DFT results

Compound, Functional, Remark, Result
tetragonal TaO2(100)/SnSe(111) [Cmcm] contact, r2SCAN+rVV10 with HSE06 band edges, this method failed a lab check: a barrier's change between two metals on one substrate, electron Schottky barrier -0.191 eV; hole Schottky barrier 0.681 eV
Cr(110)/polar orthorhombic hafnia-type ZrO2(110) stack, r2SCAN+rVV10, -, interlayer distance at the interface 1.40 Å
fcc Cu(100)/tetragonal SnO(001), r2SCAN+rVV10, this method failed a lab check: work of separation, ideal work of separation 1.25 J m-2
hexagonal NbSi2(10-10)/orthorhombic KNbO3(010), r2SCAN+rVV10, this method failed a lab check: work of separation, ideal work of separation 1.57 J m-2
cubic MgAu(111)/tetragonal PrSF(001), r2SCAN+rVV10, this method failed a lab check: work of separation, ideal work of separation 0.953 J m-2
Mn deposited on a-Al2O3, r²SCAN, a learned potential made the glass; this method failed a lab check: effective work function on HfO₂, "effective gate work function φm,eff 4.24 eV"
hexagonal ScB2(11-20)/hexagonal BaAg5(11-21), r2SCAN+rVV10, -, ideal work of separation 2.17 J m-2; d_min (film–substrate) 2.23 Å; work function of ScB2 minus that of BaAg5 0.451 eV
P63/mmc SrAgP(0001) on P-3m1 ZrSe2(0001), r2SCAN+rVV10, -, ideal work of separation 0.948 J m-2; d_min (film–substrate) 2.92 Å; interface dipole barrier -3.45 eV
cubic Cu3NbSe4(110)/tetragonal SnO2(100) heterojunction, r2SCAN+rVV10 with HSE06 band edges, -, valence band offset Ev(Cu3NbSe4) − Ev(SnO2) 2.75 eV; conduction band offset Ec(Cu3NbSe4) − Ec(SnO2) 2.05 eV
bcc K(110)/tetragonal PbTiO3(100), r2SCAN+rVV10, -, d_min (film–substrate) 2.62 Å; interface dipole barrier -1.20 eV
In0.5625Al0.4375P/GaAs heterojunction grown on In0.4375Ga0.5625As(001), HSE06 + SOC, -, conduction band offset Ec(GaAs) − Ec(In0.5625Al0.4375P) -0.416 eV; valence band offset Ev(In0.5625Al0.4375P) − Ev(GaAs) -0.700 eV; calculated energy gap of In0.5625Al0.4375P 1.92 eV; calculated energy gap of GaAs 0.806 eV
bcc Mo(110)/cubic AlAs(110) contact, r2SCAN+rVV10 with HSE06 band edges, this method failed a lab check: a barrier's change between two metals on one substrate, electron Schottky barrier 0.641 eV; hole Schottky barrier 1.34 eV
tetragonal ScVO4(100)/trigonal BaZnO2(10-10) heterojunction, r2SCAN+rVV10 with HSE06 band edges, -, valence band offset Ev(ScVO4) − Ev(BaZnO2) -1.65 eV; conduction band offset Ec(ScVO4) − Ec(BaZnO2) -1.49 eV
Cmc21 BaMgF4(010) on I-42d AgAlS2(101), r2SCAN+rVV10, -, ideal work of separation 0.502 J m-2; d_min (film–substrate) 1.74 Å; interface dipole barrier -0.466 eV
Mo0.75W0.25Se2/BiClTe vdW heterojunction, r2SCAN+rVV10 with HSE06 band edges, -, conduction band offset Ec(Mo0.75W0.25Se2) − Ec(BiClTe) 0.660 eV
orthorhombic Ag2SO4(011)/cubic BAs(110), r2SCAN+rVV10, -, ideal work of separation 1.12 J m-2; d_min (film–substrate) 1.48 Å; interface dipole barrier -0.182 eV
baddeleyite-type scandium oxyfluoride, a fit to the RPA's screening (on r2SCAN's bands), -, range-separation parameter μ 1.46 Å⁻¹
Pm-3m YPt3(110) on Pbcn CaB2O4(001), r2SCAN+rVV10, this method failed a lab check: work of separation, ideal work of separation 0.995 J m-2
cubic Co2MnGa(100)/cubic CaSe(100), r2SCAN+rVV10, this method failed a lab check: work of separation, ideal work of separation 1.40 J m-2
"hexagonal Co(0001)/α-Mg3Sb2(01-11) contact, lattice match 2", r2SCAN+rVV10 with HSE06 band edges, this method failed a lab check: a barrier's change between two metals on one substrate, electron Schottky barrier 0.436 eV; hole Schottky barrier 0.0820 eV
cubic Hg3S2Cl2(100)/chalcopyrite-type CuPN2(101) heterojunction, r2SCAN+rVV10 with HSE06 band edges, -, valence band offset Ev(Hg3S2Cl2) − Ev(CuPN2) -0.820 eV; conduction band offset Ec(Hg3S2Cl2) − Ec(CuPN2) -1.03 eV
TiO2(100) [P42/mnm]/orthorhombic BaGeO3(001) heterojunction, r2SCAN+rVV10 with HSE06 band edges, -, valence band offset Ev(TiO2) − Ev(BaGeO3) 1.47 eV; conduction band offset Ec(TiO2) − Ec(BaGeO3) -0.657 eV
P42/mnm ZnSb2O6(101) on Pna21 BeSiN2(010), r2SCAN+rVV10 with HSE06 band edges, -, valence band offset Ev(ZnSb2O6) − Ev(BeSiN2) -0.408 eV; conduction band offset Ec(ZnSb2O6) − Ec(BeSiN2) -4.10 eV
Fm-3m Au(111) on P4bm Ba2TiSi2O8(100), r2SCAN+rVV10 with HSE06 band edges, this method failed a lab check: a barrier's change between two metals on one substrate, electron Schottky barrier 2.02 eV; hole Schottky barrier 3.84 eV